DFT results

| Formula | Case | Theory | Remark | Defect-induced shift in the O 1s binding energy of the same atom [eV] |
|---|---|---|---|---|
| SiO2 on Si0.75Ge0.25(001) pseudomorphic to Si | O atom (bonded to 2 Si at 1.62 to 1.65 Å with an angle of 132°; 3.1 Å from the defect's centre; 1.5 Å into the amorphous SiO2 from the interface) at a Si dangling bond (backed by two Si and one Ge, a centre of the Pb family) (charge 0; spin moment 1 μB; 0.9 Å into the Si0.75Ge0.25 from the interface) in a stack | HSE06 ΔSCF | atoms' shifts narrowly missed their lab check; one small model of the interface; the alloy is an ordered stand-in; the mean of any spin-split line | -0.02 |